Calculated properties

crystal & symmetry & functional & C33 [GPa] & C44 [GPa] & Poisson's ratio ν_H in the Hill approximation & longitudinal sound velocity v_l (polycrystalline) [km s⁻¹] & S-wave velocity of the polycrystalline material [km s⁻¹] & Debye temperature from elastic wave velocities [K] \\
\hline
Nb4Ta3 & I4/mmm, no. 139 & PBEsol & 279.5 & 43.03 & 0.378 & 4.608 & 2.042 & 263.8 \\